Crystal  Space group  System  Method  Remark  Result
amorphous ternary oxide containing indium and gallium in a mole ratio of 2 to 1  -  Ga atom (neighbours O at 1.83, 1.91 and 1.92 Å; H at 1.53 Å; nearest metal Ga at 3.16 Å; 1.53 Å from the defect) at an O vacancy with one H 4.1 Å away (charge -1; as H on metal; the missing O was bonded to 1 In and 2 Ga; the metals nearest to the vacant site are In at 1.6 Å, In at 1.6 Å, In at 2.9 Å, In at 3.2 Å and Ga at 3.5 Å)  HSE06 ΔSCF on r²SCAN geometries  not checked against measurements; a learned potential made the glass; metals trap two of the electrons, and in HSE06 such forms are almost never as stable as charge +1; without the cell's charged background, about 0.2 eV higher per unit of positive charge  core-electron binding energy shift ΔCEBE of Ga 2p from the Ga mean in the defect-free film -0.39 eV
gas-phase dissociative electron attachment e⁻ + Y(OH)(OEt)2 → Y(OH)(OEt) + OEt⁻  -  -  ωB97M-V//ωB97X-D3(BJ)  not checked against measurements  0 K thermochemical threshold energy 3.20 eV
cubic cerium dioxide  -  Cd_{Ce}  r²SCAN  this charge state isn't settled  Cd–O nearest-neighbour bond length for charge +3 2.17 angstrom; Δr(Cd) from the lattice site, q = +3 0.44 angstrom; Cd–O nearest-neighbour bond length for charge +1 2.21 angstrom; Δr(Cd) from the lattice site, q = +1 0.46 angstrom; Cd–O nearest-neighbour bond length for charge 0 2.25 angstrom; Δr(Cd) from the lattice site, q = 0 0.32 angstrom
hydroxylated monoclinic HfO2(-111), with 2.3 terminal OH and 2.3 bridging OH per nm²  -  recoil ejection of H from the surface, kick along the outward normal to the H atom, which has 1 H-O bond to the surface and is outermost, 1.31 nm² cell at 0 K  HSE06 on r²SCAN geometries  not checked against measurements  E_removal (neutral H to infinite separation, unrelaxed) 5.08 eV
alpha-aluminum oxide  -  Pd_{Al}, charge +1  HSE06 (partly with r²SCAN force constants) + T-matrix  not checked against measurements; the defect's scattering is probably a little low; a charged defect's resonance can depend on the cell's size  frequency of the lowest phonon-scattering resonance, sharp or broad, determined from scattering phase shifts 8.9 THz
amorphous ternary oxide containing gallium and zinc in a mole ratio of 1 to 1  -  Ga atom (bonded to 5 O; 4.00 Å from the defect) at interstitial H (charge -1; as H on metal; nearest metals Zn at 1.6 Å, Ga at 2.1 Å, Ga at 2.4 Å, Zn at 3.0 Å and Zn at 3.1 Å)  LAK on r²SCAN geometries  such values missed their lab check; a learned potential made the glass; usually not the lowest form at this charge  ⁷¹Ga C_Q -1.9 MHz
interstitial O near the interface of orthorhombic HfO2(100) on amorphous SiO2  -  0.5 Å into the amorphous SiO2 from interface 1, bonded to 1 Hf + 1 O at charge +1, bonded to 1 Hf + 1 Si at charge -2  HSE06  one site in one model; a metastable level; this method missed its lab check  (0/-1) charge transition level above the VBM of amorphous SiO₂ 3.03 eV; (0/-1) charge transition level below the CBM of amorphous SiO₂ 4.45 eV; E(-1/-2) − Ev, orthorhombic HfO₂ 1.54 eV; (-1/-2) transition level below the conduction band minimum of orthorhombic HfO₂ 4.49 eV; (-1/-2) charge transition level above the VBM of amorphous SiO₂ 2.09 eV; (-1/-2) charge transition level below the CBM of amorphous SiO₂ 5.38 eV
4H-silicon carbide  P6₃mc  Fᵢ-B_{C} associate, 4H polytype, charge +4, Cs symmetry  r²SCAN  -  B–C separation averaged over 3 neighbours of the defect's boron atom (96-site supercell, single-k-point sampling) 1.758 angstrom; smallest bond length r(F–Si) at the defect centre (96-site cell, one-point Brillouin-zone sampling) 1.733 angstrom; net spin magnetic moment 0 μ_B
dissociation of adsorbed CNH₂ into CNH* and H* on Al-terminated Ni₂Al₃(101̄1)  -  -  r²SCAN+rVV10//rev-vdW-DF2  the same calculation in rev-vdW-DF2 missed its lab check  activation energy from the adsorbed reactant 1.85 eV
reaction Ru(Me-amd)2(CO)2(g) + 4 HCOOH(g) → Ru(s) + 4 HCN(g) + 10 CO(g) + 11 H2(g)  -  Me-amd: N,N'-dimethylacetamidinate  rev-vdW-DF2  this method missed its lab check, putting depositions too far uphill  free energy of reaction, ΔGr, at 300 °C and a partial pressure of 1 bar for each gas 0.28 eV
silicon  -  Zn_{Si}-Zn_{Si} associate, net spin 2 μB at charge 0 and 1 μB at charge -1  DD-r²SCAN + one-dimensional multiphonon theory with HSE06 coupling  the spin is unsure; from an extrapolated curve; other routes probably dominate; such values missed their lab check badly, and real capture can be far faster  direct nonradiative multiphonon hole capture cross section at T = 300 K, initial charge state -1 6.4e-17 cm²
bare MgO(100) surface  -  reaction MgCl2* + NMe3(g) → MgCl2(NMe3)* at a top Mg atom (originally bonded to 5 O), 1.41 nm² cell  RPBE//r²SCAN+rVV10  not checked against measurements; a state may be metastable  reaction energy for uptake of the ligand 0.14 eV
reaction Mo(N(CH3)2)4* → Mo(N(CH3)2)3* + N(CH3)2* on Mo(321) precovered with 3.0 N(CH3)2 per nm²  -  1.67 nm² cell  optB88-vdW//rev-vdW-DF2  the same calculation in rev-vdW-DF2 missed its lab check on clean surfaces' barriers  activation energy from the adsorbed reactant 0.30 eV; apparent activation energy relative to the gas-phase reactant -1.78 eV
zinc oxide  -  V_{Zn}-Cu_{Zn} associate, net spin 2 μB at charge -1 and 1 μB at charge -2, in a metastable form at charge -1  r²SCAN  such barriers missed their lab check, and real ones can be far lower  classical electron capture barrier at charge -1 from the configuration coordinate diagram 0.00 eV; non-radiative electron-capture barrier by Marcus theory, starting from charge state -1 0.00 eV; nonradiative hole capture barrier in the Marcus approximation, charge state -2 before capture 0.12 eV
OH-terminated α-quartz SiO₂(0001) with 9.7 geminal OH groups per nm²  -  ordered monolayer of the aminosilane C15H36N2Si (O-H* + R-SiMe2(NMe2) → O-SiMe2R* + HNMe2, R = 11-aminoundecyl), 2.44 molecules per nm², 2 per cell  rev-vdW-DF2  not checked against measurements  ΔE_rxn per molecule (vs uncoated surface + gas, negative if favourable) -1.18 eV; ΔE_rxn per unit area (vs uncoated surface + gas, negative if exothermic) -2.9 eV/nm²
Al2O3 on As-terminated In0.5Ga0.5As(001)  -  As atom (bonded to 1 As at 2.44 Å, 1 Al at 2.46 Å, 1 Ga at 2.60 Å and 1 In at 2.70 Å; 4.3 Å from the defect's centre; 1.2 Å into the In0.5Ga0.5As from the interface) at a regular As-As bond with added 2 H (charge +2; 1.1 Å into the In0.5Ga0.5As from the interface) in a stack  PBEsol ΔSCF on HSE06 geometries  atoms' shifts narrowly missed their lab check; one small model of the interface; the alloy is an ordered stand-in; atoms move off their sites  As 3d CLS vs. the mean BE in the defect-free In₀.₅Ga₀.₅As interior 0.79 eV; initial-state contribution to the As 3d core-level shift relative to the mean line position inside defect-free In₀.₅Ga₀.₅As 0.70 eV; screening part of ΔBE(As 3d) vs. avg. BE inside defect-free In₀.₅Ga₀.₅As 0.09 eV
Co on the Si sublattice at the Σ5 (310)[001] symmetric tilt GB of NiSi₂ with the fluorite structure  -  one solute atom per 0.92 nm²  r²SCAN  not checked against measurements  segregation energy at the most stable site, relative to a substitutional site in bulk NiSi₂ (negative = favorable segregation) -0.03 eV
single Al adatom on Ir(111) with both in-plane lattice constants reduced by 3%  -  -  PBEsol  the same calculation in r2SCAN+rVV10 missed its lab check on metal adatoms  atomic adsorption energy with respect to the isolated atom (negative means binding) -4.404 eV
germanium  -  Cd_{Ge}, at the measured lattice, charge 0, spin 1, about C3v symmetry, nucleus: Ge with 4 Ge at 2.41 to 2.45 Å, 2.41 Å from the atom with the most spin, mean of 3 alike  HSE06  probably depends on the cell's size; sensitive to the k-mesh; the isotropic part lacks core polarization  ⁷³Ge principal hyperfine coupling constant of smallest magnitude 0.81 MHz; germanium-73 hyperfine tensor eigenvalue with the middle absolute value 1.50 MHz; ⁷³Ge A-tensor eigenvalue of largest magnitude 1.97 MHz
SiCl₄* → SiCl₃* + Cl* step on Si-terminated t-WSi₂(112) at a CO precoverage of 9.6 nm⁻²  -  1.24 nm² cell  optB88-vdW//rev-vdW-DF2  the same calculation in rev-vdW-DF2 missed its lab check on clean surfaces' barriers; the layer has a lower arrangement that the search missed; the barrier may be too high, as the path starts above the reactants' lowest state; the surface itself rearranges; counts from the reactant's rearranged layer; the top may be too high, as its layer is in a higher form than the reactant's; the search may have missed a lower arrangement of the layer; may include a further rebuilding of the surface; the layer is metastable; the barrier may be too low, as DFT didn't follow the whole path  apparent activation energy relative to the gas-phase reactant 1.07 eV
nitrogen on the oxygen site with added hydrogen near the interface of a-SiO₂ on a-InGaZnO₄  -  3.0 Å into the amorphous InGaZnO4 from interface 1  HSE06  one site in one model; a metastable level; the passivant doesn't stay bonded at the defect; this method missed its lab check  (+1/0) charge transition level above the VBM of amorphous InGaZnO₄ 1.44 eV
Hf at an Ta site in a-Ta₄₀W₃₅Si₂₅  -  mean over sites  r²SCAN  not checked against measurements; a learned potential made the glass; only 2 sites gave a value; sites were chosen for an easy hop of the host's atom  binding energy to a neighboring Ta vacancy (positive = attractive) 0.32 eV; migration barrier into a neighboring Ta vacancy 0.61 eV; ΔQ relative to Ta self-diffusion (ΔEm − Eb, vacancy mechanism, Eb > 0 for attraction) -0.65 eV
bilayer of GaSe-type Ga2SeTe (Se-Ga-Ga-Te from the bottom) on SnSe2 midway between AbC AbbA and AbC BccB stacking  -  sites lettered from the bottom, anions in capitals, strained to a common lattice  r²SCAN+rVV10  not checked against measurements  energy relative to AbC AbbA stacking 19.59 meV per unit cell; van der Waals gap (distance between facing atomic planes) 3.311 angstrom; dipole potential step (upper vacuum relative to lower vacuum) 416.1 mV
I transfer to the surface (AlI₃* → AlI₂* + I*) on the Al-terminated Al₃Ti(110) slab with a preadsorbed Ti layer of 17.9 atoms nm⁻²  -  1.4 nm² cell  rev-vdW-DF2  this method missed its lab check on clean surfaces' barriers; the surface itself rearranges; the program warned about an electronic state; an adsorbate has partly split; it may split as it lands; the saddle is mainly another motion than the bond's breaking; further bonds break past the saddle  activation energy from the adsorbed reactant 0.03 eV